First-principles data

DFT-PBEsol gives In4GeS3 in I4/mmm an E_form of -0.36 eV per atom.
DFT-PBEsol predicts that cadmium orthosilicate in I4/mmm (same cell size and shape as Ca2SiO4) has a mean nearest-neighbour distance of 1.920 Å and a mean distance between the cadmium site and the 9 closest atoms of 2.483 Å.
DFT-PBEsol predicts that AgPAsN in P1 has an atomic volume of 16.8 A^3/atom.
DFT-r2SCAN gives Fe3N2 in R-3c a bulk modulus of 320 GPa.
DFT-r2SCAN gives MgHg2Te3 in Cc an atomic volume of 34.9 A^3/atom.
DFT-PBEsol predicts that ZrV3 in P4/nmm has a wavenumber of the lowest-lying optical phonon at the Brillouin zone centre (negative if imaginary) of 38.79 1/cm.
DFT-r2SCAN predicts that Ga4N2PAs in P3m1 has an electronic density of states near the Fermi level (within about 0.2 eV) of 0.057 states/eV per atom.
DFT-PBEsol predicts that copper aluminum telluride in Pmm2 has a ΔE relative to the I-42d configuration of 6.673 meV/atom.